When SrCdSbF(100) surface in P4/nmm, No. 129 (film thickness 6.6 Å) is calculated with PBEsol (remark: doubtful: the gap is so narrow that the bands may be crossed or inverted), the theoretical lowest direct band-gap energy E_dir is 0.178 eV.
When Sn3Ge2C3 in Cmm2, No. 35 is calculated with PBEsol, the mean nearest-neighbor distance d_NN(Ge) is 2.467 Å.
When an As substitutional on Se (AsSe) (next to 3 Mo) in titanium molybdenum selenide (TiMoSe4) in P-6m2, No. 187 (6.25% As-doped) is calculated with RPBE, the density of states N(E) averaged over approximately E_F ± 0.4 eV is 0.412 states/eV per atom.
When the (001) surface of magnesium hafnium oxide (MgHf2O5) in Cmcm, No. 63 (film thickness 10.5 Å) is calculated with PBE, the specific surface energy is 1.6 J/m^2.